## gas-phase reaction AlH(CH₃)₂ + PH₃ → AlH(CH₃)(PH₂) + CH₄
CCSD(T)//ωB97X-D3(BJ) results
remark: the same calculation in ωB97M-V missed its lab check on activation energies
activation enthalpy at 298 K relative to the separated reactants on the singlet surface: 91.1 kJ/mol